{"formula": "Al₄Sb₃As", "sg": "P4̄3m, cubic", "case": "Ru incorporated on the Al sublattice, chemically ordered alloy", "xc": "HSE", "distance from the Ru atom to its nearest neighbour, As (charge -1) [Å]": 2.47, "displacement of the Ru atom from the lattice site (charge -1) [Å]": 0.10}